Task: estimate the r²SCAN molecular dynamics result for the recoil ejection of F from the surface of initially bare amorphous HfO2, then modified (added HF: 0.8 per nm²) (kick along the outward normal to the F atom, which has 1 F-Hf bond to the surface and lies 0.21 Å below the highest atom, 1.19 nm² cell at 0 K) (remark: not checked against measurements; the fragment may still share charge with the slab where its flight was stopped; a learned potential made the glass).
Answer: threshold energy for recoil ejection 7.83 eV and recoil threshold energy normalised by the frozen-atom removal energy 1.09